First-principles data

Q: What does HSE06+D3(BJ) give for HfZrS3Te [Cm]?
A: The bulk modulus is 40 GPa.

Task: estimate the PBEsol result for HfTaWMo [Pm].
Answer: bulk modulus 211 GPa

Q: What does PBEsol give for Na4Au2PAs [Amm2]?
A: The bulk modulus is 35 GPa.

Task: estimate the SevenNet-l3i5 (machine-learned potential) result for tetragonal TiVW [I4mm, No. 107].
Answer: bulk modulus 159 GPa

Task: estimate the PBEsol result for Hf3AuCu2 [P4/mmm].
Answer: bulk modulus 148 GPa

Q: What does rVV10 give for trigonal GeS5SeSn2 [P3m1, No. 156]?
A: The bulk modulus is 37 GPa.

Task: estimate the PBEsol result for NaYSeTe [R3m].
Answer: bulk modulus 37 GPa

Task: estimate the rigid-ion Morse (force field) result for cubic O8SiSnZn4 [F-43m, No. 216].
Answer: bulk modulus 154 GPa

Task: estimate the PET-OMat-S (machine-learned potential) result for hexagonal CuKS [P-6m2, No. 187].
Answer: bulk modulus 44 GPa

Task: estimate the PET-MAD-S 1.6 (machine-learned potential) result for cubic CsRbS [F-43m, No. 216].
Answer: bulk modulus 16 GPa

Task: estimate the PBEsol result for ZnGe2O5 [C2/c].
Answer: bulk modulus 164 GPa

Task: estimate the HSE06 result for rhombohedral Ca2CuPt3 [R-3m, No. 166].
Answer: bulk modulus 120 GPa

Q: What does MACE-MPA-0 (machine-learned potential) give for Pd2PtSn4 [C2/m]?
A: The bulk modulus is 93 GPa.

Q: What does PET-OMAD-S (machine-learned potential) give for BaCaCu2Ga2 [P-3m1]?
A: The bulk modulus is 46 GPa.

Task: estimate the PBEsol result for tetragonal Nb2Zn [I4/mcm, No. 140].
Answer: bulk modulus 176 GPa

Task: estimate the rVV10 result for trigonal Br6VZr [P-31m, No. 162].
Answer: bulk modulus 17 GPa

Q: What does PET-MAD-S 1.6 (machine-learned potential) give for tetragonal Al6CuPt [P4/mmm, No. 123]?
A: The bulk modulus is 117 GPa.

Q: What does PBEsol give for cubic NbRh2 [Fd-3m, No. 227]?
A: The bulk modulus is 262 GPa.

Q: What does PET-OMat-S (machine-learned potential) give for cubic AsBa2LaO6 [Fm-3m, No. 225]?
A: The bulk modulus is 125 GPa.

Task: estimate the PET-OMAD-S (machine-learned potential) result for antiperovskite NSbSr3.
Answer: bulk modulus 50 GPa

Q: What does PET-OMat-S+D3(BJ) (machine-learned potential) give for tetragonal Al3CuP2Te2 [P-4m2, No. 115]?
A: The bulk modulus is 71 GPa.

Q: What does PET-MAD-S 1.6 (machine-learned potential) give for trigonal Al2In4N5Sb [P3m1, No. 156]?
A: The bulk modulus is 117 GPa.

Q: What does HSEsol give for tetragonal CuNa2PS4 [I-4, No. 82]?
A: The bulk modulus is 36 GPa.

Q: What does HSE06 give for hexagonal AsLaZn [P63/mmc, No. 194]?
A: The bulk modulus is 74 GPa.